Computed values

We ran DFT (r2SCAN) on CrNiC (Pbcm) and found that its ρ_calc is 7.22 g cm⁻³, its E_compound − E_competing phases is 108 meV per atom, its atomisation energy per atom is 5.15 eV/atom and its density of states at the Fermi level is 0.61 per eV per atom. We ran r2SCAN+rVV10 on GeSb₂Se₆ (P2) (no spin) and found that its volume is 27.2 Å^3/atom. We ran DFT (r2SCAN) on a (20-21)-oriented surface of Ta₉Ir₂Cu (P-3c1) and found that its γ_surf is 3.02 J m-2. When CrIr₂Ag (P4/mmm) is calculated with DFT (r2SCAN), the ΔHf is -0.14 eV/atom.